DFT results

At the r2SCAN+rVV10 level, a neutral N atom on Si's site in clean P-terminated Si(001)-(2×1) (surface supercell of 2.36 nm²) shows a d̄(N–host), ninth layer of 1.84 angstrom. According to HSE06, gold on the titanium site (AuTi) in tetragonal STO (space group I4/mcm) (charge -2, spin 1/2, about C1 symmetry, nucleus: O with 1 Ti at 1.75 Å, 1 Au at 2.31 Å and 3 Sr at 2.45 to 3.08 Å, 2.31 Å from the atom with the most spin) (remark: this charge is never the stable one; some of the distortion may be the host's own) has a p-orbital spin population in the atom's PAW sphere of -0.001 electrons. According to PBE0-D3(BJ)/SMD//B3LYP-D4 with 12 explicit outer waters, the binding of the C2H3O2⁻ anion to [Ba(H2O)9]²⁺ yielding [Ba(C2H3O2)(H2O)8]⁺ + H2O in water (ligand, in any protonation state: acetate) (remark: the same calculation in ωB97M-V/SMD missed its lab check; the method's mean absolute error on like measurements is 3.3 log units) has a log10 of the association constant at 25 °C of 4.0. At the r2SCAN+rVV10 level, the removal of one surface atom as GeCl4(g) on HCl-dosed-and-adsorbed Ge(100)(2×1)-H (one H atop each dimer atom, 4.7 HCl taken up per nm²) (cell area 1.28 nm²) (remark: not checked against measurements; a rebuilt layer, which a real surface needn't reach; an upper bound) shows an energy of removal at the most favourable site found, using surface ligands where any are needed of 2.71 eV. According to r2SCAN+rVV10//rev-vdW-DF2, the reaction TiI4* + Al* → TiI3* + AlI* on Al-terminated γ-TiAl(110) precovered with 17.5 Al per nm² (A = 1.37 nm²) (remark: the same calculation in rev-vdW-DF2 missed its lab check on clean surfaces' barriers; the energy of spin polarization is rev-vdW-DF2's; the slab's lower magnetic state isn't used; it binds differently on the clean surface; the clean surface's value is doubtful) has a ΔΔE_TS (covered − clean, each vs. gas phase) of -1.30 eV. At the ωB97M-V/SMD//B3LYP-D4 level, the aqueous cleavage of the Si-Si bond of SiH-Si at a corner of a ten-atom cage cut from silicon and capped with H, as on a (111) face (a cluster model of silicon) by F⁻ with NH4⁺ (3 further explicit waters, etchant at 1 mol/L, its parts already together, direct path with no adduct) (remark: this method missed its lab check) shows a Gibbs energy change ΔG for forming the prereaction complex from the separated reactants at 25 °C of 27.3 kJ/mol, a relative Gibbs energy ΔG of the intermediate (bond cleaved, incoming group bound to the central atom, 25 °C, separated reactants as zero) of 92.0 kJ/mol, a Gibbs free energy of TS2 (Si–O bond formation with H transfer) relative to the separated reactants at 25 °C of 109.9 kJ/mol and a relative free energy of the product complex (PC) at 25 °C, with the sum of the isolated reactants set to zero of -2.1 kJ/mol. According to r2SCAN, Bi on Ti's site at the top of the slip by 1/3[-12-10] on (10-10) in Ti (space group P63/mmc) (remark: not checked against measurements; this method probably overstates the magnetism) has an E_seg at the site nearest the fault plane, negative for binding of -0.243 eV and an E_seg at the most stable site near the fault, negative for binding of -0.521 eV. According to r2SCAN, an In atom (bonded to 5 O; to 6 O without the defect; 2.63 Å from the defect) at an O vacancy (charge +2; the missing O was bonded to 4 In; nearest metals In at 2.3 Å, In at 2.5 Å, In at 2.6 Å, In at 2.9 Å and In at 3.2 Å) in amorphous In-Ga-Zn oxide (In:Ga:Zn = 3:2:1) (remark: such values missed their lab check, which had only other elements; a learned potential made the glass) has a ¹¹⁵In NQCC (C_Q) of 310 MHz and a quadrupolar asymmetry of 0.22. At the PBEsol with spin-orbit coupling level, single-layer AgGaP2S6 with the CuInP2S6 structure (structural relaxation initialized in a polar state) (remark: not checked against measurements; it has no polar well) shows a vacuum-aligned VBM at K (upper-side vacuum) of -5.732 eV and a CBM energy at the Γ point referenced to the top-surface vacuum level of -4.354 eV. According to r2SCAN ΔSCF on r2SCAN+rVV10 geometries, a surface Ga atom (bonded to 5 O; 1.7 Å below the adsorbate-free surface's top heavy atom) beside the adsorbed product of the step Hf(NMe2)4 → Hf(NMe2)3* + NMe2* on clean β-Ga2O3(010) surface (surface coverage 0.73 nm⁻²) (remark: its lab check passed, but had no case like this; the surface is metastable, as it has a lower form; the product may have lower forms) has an EB(Ga 2p3/2) − EB(substrate Ga 2p3/2) of 0.59 eV, an initial-state Ga 2p3/2 chemical shift referenced to the substrate signal of 0.66 eV and a Ga 2p3/2 final-state shift vs. the substrate line of -0.07 eV. According to ωB97X-D3(BJ), the saddle point for the gas-phase IrCl(CO)3 + SiH(CH3)3 → IrH(CO)3 + SiCl(CH3)3 ligand-exchange reaction (singlet PES, step 1/2) has a magnitude of the imaginary vibrational frequency of 128 cm-1, an Ir–Si bond length (additional bond between the reactants) of 2.78 angstrom, a Mayer bond index of the additional Ir–Si bond joining the two reactants of 0.22 and a Hirshfeld charge of the first reactant fragment of -0.06 e. According to r2SCAN+rVV10, a slab model of the orthorhombic Pca21 HfO2 (100) surface (free-standing, 6 cation layers) (polar c axis, 1×2 surface cell (51 Å²), unpassivated, 2 Sm_Hf + 1 V_O per cell, Sm in the surface cation layer) (remark: not checked against measurements; the doped film is only metastable) has an E_sol(Sm), bixbyite Sm2O3 consumed, monoclinic HfO2 released of -0.112 eV per Sm and a dopant-induced shift in the vacuum-level step ΔE_vac (dopant side minus far side) of -1.45 eV.